First-principles data

| Compound | Space group | Case | Method | Remark | Result |
|---|---|---|---|---|---|
| Ni3Fe | P4/mmm | (110) surface, 3.5 Å film | BEEF-vdW | doubtful: it includes the strain energy of another functional's geometry | surface formation energy 2.17 J/m² |
| CsRbAuP | Ama2 | - | LDA | - | hole conductivity effective mass (directional harmonic mean) 1.319 m₀ |